Calculated properties

When MgZr3Cu2NiAl2 (Amm2) is calculated with AM05, the formation energy is -0.37 eV/atom.
We ran GGA-PBEsol on CaScCu2Si2 (P-3m1) and found that its formation energy is -0.58 eV/atom.